Computed values

HSE06 predicts that the titanium molybdenum tantalum selenide TiMoTaSe₆ [P3m1, No. 156] has a density of states N(E) averaged over approximately EF ± 0.2 eV of 0.352 states/eV per atom.
r2SCAN gives HgInPTe [R3m, No. 160] an elastic stiffness constant C33 of 102.2 GPa, an elastic stiffness constant C44 of 16.46 GPa, a ν_VRH of 0.324, a polycrystalline longitudinal elastic wave velocity vl of 3.492 km s⁻¹, a vt (polycrystal) of 1.783 km s⁻¹ and a Debye characteristic temperature from elastic data of 191.1 K.